{"compound": "Ni5Al3", "space_group": "Cmmm", "system": "stoichiometric compound, cell setting with a < b", "method": "PBEsol + transition-state theory with r²SCAN vibrations", "remark": "the same calculation in r2SCAN missed its lab check on diffusion in compounds; a lower path may exist", "Arrhenius activation energy at 300 °C of the net-transport (not tracer) diffusivity of Ni (along c) [eV]": 2.95, "log10 of the net-transport (not tracer) diffusivity of Ni in cm²/s at 100 °C (along c)": -40.8, "log10 of the net-transport (not tracer) diffusivity of Ni in cm²/s at 300 °C (along c)": -26.9, "log10 of the net-transport (not tracer) diffusivity of Ni in cm²/s at 400 °C (along c)": -23.1}